First-principles data

With r2SCAN, we obtain for the point defect v_W⁰ (site 1 of 3) in Nb4TaW5 (space group P4/mmm) (40-atom host supercell, chemical potentials taken from the elemental phases) an E_f of 2.98 eV.
Calculations on Hg3Mg2SSe4 (space group Cm) with PET-MAD-S 1.6 (machine-learned potential) yield a cell volume per atom of 27.6 A^3/atom.
Calculations on Bi6GeO14Si (space group C2) with r2SCAN yield an average distance from Ge to its 6 nearest neighbors of 1.942 Å and an average distance from Si to its 6 nearest neighbors of 1.840 Å.
With LDA, we obtain for a (11-20) film of MgIr2Zn6 (about 7 Å thick ({10-10} on the underlying hexagonal axes), with In for the outermost Zn) a density of states N(E) averaged over approximately EF ± 0.2 eV of 0.415 states/eV per atom.
With PBEsol, we obtain for Cd substituting for Pd (next to 4 Ag and 8 Pd) in Pd3Ag (space group Cmmm) (1 in 27) a density of states N(E) averaged over approximately EF ± 0.4 eV of 1.012 states/eV per atom.
With HISS, we obtain for the point defect Bi_Ca⁰ in Bi4Ca2Ga (space group I4/mmm) (supercell size: 28 atoms) a density of states N(E) averaged over approximately EF ± 0.4 eV of 0.344 states/eV per atom.
With AM05, we obtain for a neutral In vacancy (site 2 of 2) in NiIn2Te4 (space group I-4) (35-atom cell) a density of states N(E) averaged over approximately EF ± 0.4 eV of 0.736 states/eV per atom.
With r2SCAN, we obtain for Fe4As4Sb3P (space group Cm) an average distance from P to its 4 nearest neighbors of 2.355 Å and an average distance from Sb to its 4 nearest neighbors of 2.541 Å.
Calculations on Ba2InTe4 (space group P2_1/m) with r2SCAN yield a length of lattice vector a of 8.370 Å, a b-axis length of 6.833 Å, a c lattice constant of 9.966 Å, a density of 5.496 g/cc, an average distance from each atom to its closest neighbor of 3.004 Å and a ∠(a, c) of the conventional cell of 107.4 deg.
With PBEsol, we obtain for Pb substituting for V in B2 VRu (space group Pm-3m) (1 in 16) a density of states N(E) averaged over approximately EF ± 0.4 eV of 1.458 states/eV per atom.
With r²SCAN+D3(BJ)-ATM, we obtain for Mo2V2S5Te3 (space group Cm) a density of states N(E) averaged over approximately EF ± 0.4 eV of 0.486 states/eV per atom.
Calculations on Zr2TiNi4Ge4 (space group Immm) with r2SCAN yield a density of states N(E) averaged over approximately EF ± 0.4 eV of 0.444 states/eV per atom and an energy relative to the composition-weighted average of Zr3Ni4Ge4 and Ti3Ni4Ge4 in their Immm forms of 15.57 meV per atom.